First-principles data

compound, system, theory, remark, 0 K thermochemical limit for the reaction [eV]
F⁻ + AlFI⁺ ion-pair channel of gas-phase AlF₂I under electron impact, -, ωB97M-V//ωB97X-D3(BJ), not checked against measurements, 10.92
gas-phase dissociative electron attachment e⁻ + Ir(acac)(CO) → Ir(CO) + acac⁻, acac: acetylacetonato, B2GP-PLYP-D3(BJ)//ωB97X-D3(BJ), not checked against measurements, 0.89
the gas-phase ion-pair formation e⁻ + CF3CH2 → CF3CH⁺ (rearranged) + H⁻ + e⁻, "parent molecule: 2,2,2-trifluoroethyl radical", r2SCAN-D4//ωB97X-D3(BJ), not checked against measurements, 11.63
gas-phase EI fragmentation pathway RuHF + e⁻ → RuF + H⁺ + 2e⁻, -, CCSD(T)//ωB97X-D3(BJ), not checked against measurements; a ground state's spin is unsure, 16.46
the gas-phase dissociative ionization e⁻ + BMe3(OH2) → BMe3 + H2O⁺ + 2 e⁻, -, PBE0-D3(BJ)//ωB97X-D3(BJ), not checked against measurements, 12.45
F⁻ + SiFClBr⁺ ion-pair channel of gas-phase SiF₂ClBr under electron impact, -, r2SCAN-D4//ωB97X-D3(BJ), not checked against measurements, 11.38
the gas-phase dissociative ionization e⁻ + RhMeCl2 → RhCl2 + CH3⁺ + 2 e⁻, -, ωB97M-V//ωB97X-D3(BJ), not checked against measurements; a ground state's spin is unsure, 11.59
gas-phase ion-pair formation e⁻ + HfF2(NMe2)2 → HfF2(NMe2)⁺ + NMe2⁻ + e⁻, -, PBE0-D3(BJ)//ωB97X-D3(BJ), not checked against measurements, 10.31